compound & case & theory & remark & a$_{iso}$(¹¹B) [MHz] & b(¹¹B) (A∥ = a + 2b) [MHz] \\
\hline
h-boron nitride & (C$_\text{B}$ + C$_\text{N}$) complex, at the measured lattice, charge -1, spin 1/2, about C2v symmetry, nucleus: B with 3 N at 1.44 to 1.45 Å, 2.49 Å from the atom with the most spin, mean of 2 alike & HSE06 & in a test radical the isotropic part was over 25% off the all-electron value & 3.25 & 2.31 \\